KAlP (space group C2/m); r²SCAN; hole effective mass at 11 degrees from the crystallographic a direction 0.24 m₀; b-axis hole effective mass 1.1 m₀; hole effective mass m<sub>h</sub>* at 11° from the (001) normal 1.3 m₀
Ta<sub>2</sub>NbP (space group Cmcm); r²SCAN; color coordinate L* 78; CIELAB a* (+ red, − green) 2; color parameter b* 2; chroma C* 2
Gd3SiI3 (space group I4132); r2SCAN+rVV10; volume 31.8 A^3/atom
TaRhAu (space group Imm2); r²SCAN; color coordinate L* 77; CIELAB a* (+ red, − green) -4; color parameter b* -4; chroma C* 6
SnV<sub>4</sub>Se<sub>8</sub> (space group F-43m); r²SCAN; crystal density 5.40 g cm⁻³
TiMoB<sub>3</sub> (space group Cmcm); r²SCAN; Ti-site V<sub>zz</sub> 1.04 ×10²¹ V/m²; titanium electric field gradient (EFG) asymmetry parameter 0.19; absolute value of the nuclear quadrupole coupling constant of titanium 6.20 MHz; Ti NQR frequency ν<sub>NQR</sub> (highest line) 1.32 MHz; Mo-site V<sub>zz</sub> 3.40 ×10²¹ V/m²; molybdenum electric field gradient (EFG) asymmetry parameter 0.23
Rb₂TlFeO₄ (space group I4̄); HSE06; theoretical band-gap energy 2.64 eV
ErZnGa (space group P6<sub>3</sub>mc); r²SCAN; width of the hyperbolic region 0.09 eV; average interband ε₂ between 800 and 2500 nm 20
MnPtSb<sub>6</sub> (space group C2/m); r2SCAN+rVV10; ΔE<sub>f</sub> -0.20 eV/atom
La<sub>2</sub>AgGa (space group P4/mmm); r²SCAN; net magnetization 0.08 μB/atom
Na2SrWF8 (space group Pmmm); r2SCAN+U shifted to the HSE06 gap; a-axis refractive index at 589 nm 1.58; refractive index for 589 nm light polarised parallel to the b-axis 1.55; n (E ∥ c, λ = 589 nm) 1.56
TmAu<sub>2</sub> (space group I4/mmm); r²SCAN; average QTAIM atomic volume of Tm 14.0 Å^3; average QTAIM atomic volume of Au 23.0 Å^3